Simulation summary

Compound & Case & Method & Remark & Lattice constant a [Å] & Lattice constant b [Å] & Lattice constant c [Å] \\
\hline
Gd-doped polar orthorhombic HfO2 (Pca2₁) with Gd on 6.25% of cation sites and charge-compensating vacancies on 1.56% of O sites & (111) film, +2% biaxial strain, one Hf30Gd2O63 SQS & DFT-r2SCAN & not checked against measurements & 5.312 & 5.095 & 5.123 \\